* Ga8Ir3La3 in No. 71: r²SCAN lightness (L*) 79, CIE 1976 a* coordinate 0.00, colour coordinate b* 5, C* 5
* ZnRhRuTi in No. 216: r²SCAN lightness (L*) 76, CIE 1976 a* coordinate 3, colour coordinate b* -7, C* 7
* Ni8LaCaB2 in No. 191: r²SCAN lightness (L*) 82, CIE 1976 a* coordinate -4, colour coordinate b* 6, C* 7
* Rb2Al2SnSi in P4mm: r²SCAN lightness (L*) 72, CIE 1976 a* coordinate -6, colour coordinate b* -7, C* 9
* PtRhTe2 in R3m: r2SCAN+rVV10 lightness (L*) 82, CIE 1976 a* coordinate -4, colour coordinate b* 2, C* 4
* Au3Ca4Si in No. 25: r²SCAN lightness (L*) 76, CIE 1976 a* coordinate 1, colour coordinate b* 13, C* 13
* La2PtZn3 in Pmm2: r²SCAN lightness (L*) 81, CIE 1976 a* coordinate 3, colour coordinate b* 8, C* 9
* Al3PdMg2 in No. 166: r²SCAN lightness (L*) 85, CIE 1976 a* coordinate 3, colour coordinate b* -3, C* 4
* Al3ZnHf2 in No. 194: r²SCAN lightness (L*) 78, CIE 1976 a* coordinate 2, colour coordinate b* 0.00, C* 2
* GaMgLa2N in No. 123: r²SCAN lightness (L*) 76, CIE 1976 a* coordinate 2, colour coordinate b* 2, C* 3
* Sr2Cu4AsP3 in P-4m2: r²SCAN lightness (L*) 60, CIE 1976 a* coordinate 13, colour coordinate b* -10, C* 16
* Bi2Au9Ca in No. 166: r²SCAN lightness (L*) 79, CIE 1976 a* coordinate -2, colour coordinate b* 3, C* 4
* La3PS2 in No. 71: r2SCAN+rVV10 lightness (L*) 42, CIE 1976 a* coordinate -8, colour coordinate b* -21, C* 22
* PdPt4Sb2 in P4/mmm: r²SCAN lightness (L*) 82, CIE 1976 a* coordinate -2, colour coordinate b* 2, C* 3
* Sn2AuTe in No. 166: r2SCAN+rVV10 lightness (L*) 91, CIE 1976 a* coordinate -2, colour coordinate b* 1, C* 2
* Pd4Sr2P3 in No. 119: r²SCAN lightness (L*) 71, CIE 1976 a* coordinate 5, colour coordinate b* 7, C* 9
* BaMgPtAl in R3m: r²SCAN lightness (L*) 81, CIE 1976 a* coordinate -5, colour coordinate b* 27, C* 27
* BaPd5P2 in Immm: r²SCAN lightness (L*) 71, CIE 1976 a* coordinate -1, colour coordinate b* -1, C* 1
* Ta2AlB in P63/mmc: r²SCAN lightness (L*) 72, CIE 1976 a* coordinate 0.00, colour coordinate b* 5, C* 5
* SnZn2Ti in No. 123: r²SCAN lightness (L*) 76, CIE 1976 a* coordinate 1, colour coordinate b* 1, C* 2
* Pd2AlSn in P4/mmm: r²SCAN lightness (L*) 85, CIE 1976 a* coordinate 0.00, colour coordinate b* 9, C* 9
* Pt2YBaP2 in No. 164: r²SCAN lightness (L*) 71, CIE 1976 a* coordinate -2, colour coordinate b* 17, C* 17
* filled skutterudite Fe4TbP12: r²SCAN lightness (L*) 74, CIE 1976 a* coordinate 1, colour coordinate b* 1, C* 2
* InPd2Mg in No. 123: r²SCAN lightness (L*) 79, CIE 1976 a* coordinate 6, colour coordinate b* 18, C* 19